## amorphous InGaZnO$_4$ with one O atom replaced by N, O site with Ga–O = 1.91 Å and In–O = 2.14, 2.26, 2.33 Å before defect formation
DD-PBE0 results
remark: a learned potential made the glass; not checked against measurements, and a related check on crystals missed; a single hole may be bound too weakly; one site in one model
correlation energy U: 0.50 eV